Calculated properties

| compound | space group | measured | theory | formation energy [eV/atom] |
|---|---|---|---|---|
| orthorhombic BiLaS₅Sn | Pmc2₁, no. 26 | - | r²SCAN+rVV10 | -1.12 |
| triclinic LaNbS₄ | P1̄, no. 2 | - | r²SCAN+rVV10 | -1.64 |
| Bi2MgO6 | P42/mnm | - | r²SCAN+rVV10 | -1.45 |
| HfTi4Mn2 | R-3m | - | DFT (r2SCAN) | -0.02 |
| orthorhombic KMnO₄ | Pnna, no. 52 | KMnO4 (Pnma): formation enthalpy = -813.4 kJ/mol (298 K) | DFT (r2SCAN) | -1.54 |
| monoclinic CoGeMo₂Se₆ | P2₁/c, no. 14 | - | r²SCAN+rVV10 | -0.53 |
| orthorhombic Ba₃N₃Y | Cmc2₁, no. 36 | - | r²SCAN+rVV10 | -0.99 |
| orthorhombic HgInSbTe | Cmmm, no. 65 | - | r²SCAN+rVV10 | -0.12 |
| BaLaMnF7 | P21/c | - | r²SCAN+U | -3.94 |
| BaSnRuO5 | Pbam | - | DFT (r2SCAN) | -1.90 |
| KZr3F13 | R-3m | - | r²SCAN+rVV10 | -3.95 |
| orthorhombic Cu₂O₅PtRu | Cmmm, no. 65 | - | DFT (r2SCAN) | -0.77 |